Simulation summary

DFT-r2SCAN gives ZrO2 in the tetragonal P42/nmc structure with Ba replacing 6.25% of the cations, charge-balanced by vacancies on 3.12% of the O sites (clamped to the polar phase's (001) plane at -2% biaxial strain, in its own lowest orientation, one quasi-random Zr30Ba2O62 cell) (remark: the same calculation in r2SCAN+rVV10 missed its lab check; the tetragonal cell is distorted, and is tetragonal only on average) a relative energy (polar Pca2_1 film = 0) of -5.1 meV per formula unit.